Computed values

iridium oxide in P4_2/mnm, Cl at a vacancy trap on the O sublattice by r2SCAN+rVV10 on rescaled r2SCAN geometries (remark: not checked against measurements) → log₁₀ cv for 50% Cl trapping at 100 °C (cv in vacancies per host atom) -89.8, log₁₀ cv for 50% Cl trapping at 400 °C (cv in vacancies per host atom) -49.6, log₁₀ cv for 50% Cl trapping at 800 °C (cv in vacancies per host atom) -30.9
vanadium nitride in P-6m2, Cl at a vacancy trap on the N sublattice by PBEsol on rescaled r2SCAN geometries (remark: not checked against measurements; the lowest interstitial has a host atom off its site, which may take a high barrier to reach; in the undisturbed crystal it would dissolve less, bind to vacancies much more strongly and perhaps move faster; the small cell strains the interstitial, raising its energy) → log₁₀ cv for 50% Cl trapping at 100 °C (cv in vacancies per host atom) -109.3, log₁₀ cv for 50% Cl trapping at 400 °C (cv in vacancies per host atom) -60.3, log₁₀ cv for 50% Cl trapping at 800 °C (cv in vacancies per host atom) -37.7